[r²SCAN] PdSnS (P213) (remark: signs depend on the cell's orientation): piezoelectric matrix element e14 (stress-charge form) = -0.06 C/m²